Calculated properties

We ran r2SCAN meta-GGA on FeCoSi [P-62m] and found that its density of states within about 0.2 eV of the Fermi level is 0.377 states/eV per atom, its spin polarisation near the Fermi level is -51.03 %, its shear modulus (Hill average) is 101.3 GPa, its Young's modulus (Hill average) is 260.8 GPa, its elastic constant C11 is 334.2 GPa and its elastic constant C12 is 127.3 GPa. When the neutral V_Sr defect (site 3 of 3) in Au3Sr7 [P63mc, No. 186] (in the strontium-rich limit, using a cell of 40 atoms) is calculated with DFT (PBEsol), the defect formation energy is 1.17 eV.